First-principles data

* clean (100)-oriented TiN surface, surface Ti atom (bonded to 5 N, and to Si of the adsorbate; 0.1 Å below the adsorbate-free surface's top heavy atom) beside reacted SiHCl3 (split into Cl2HSi (on Ti) and Cl (on Ti)), coverage 0.86 per nm²: RPBE ΔSCF on r²SCAN+rVV10 geometries (remark: its lab check passed, but had no case like this; its calibration, in a metal, may not carry over; other products may be lower) Ti 2p3/2 core-level binding energy (CLBE, Fermi-level reference, aligned to one measured peak) 454.74 eV
* bare C54-TiSi2(001), surface Ti atom (bonded to 8 Si, and to Cl of the adsorbate; level with the adsorbate-free surface's top heavy atom) beside intact adsorbed SiMe3Cl, coverage 0.64 per nm²: PBEsol ΔSCF on r²SCAN+rVV10 geometries (remark: its lab check passed, but had no case like this; the thin slab distorts; the surface is metastable, as it has a lower form; its calibration, in a metal, may not carry over; at best metastable, as a reacted form is lower) Ti 2p3/2 core-level binding energy (CLBE, Fermi-level reference, aligned to one measured peak) 453.88 eV
* hydroxylated (001) face of anatase-phase TiO$_{2}$ bearing 4.7 terminal OH groups per square nanometer, surface Ti atom (bonded to 6 O; 1.5 Å below the adsorbate-free surface's top heavy atom) beside the adsorbed product of the step O-H* + MoO2Cl2 → O-MoO2Cl* + HCl, coverage 0.78 per nm²: PBEsol ΔSCF on r²SCAN+rVV10 geometries (remark: its lab check passed, but had no case like this; the real surface's full reconstruction is left out; its calibration, in a metal, may not carry over; the product may have lower forms; less sure for a transition metal in a compound) Ti 2p3/2 binding energy (referenced to the vacuum level of the adsorbate-free surface, calibrated to one measured line) 462.99 eV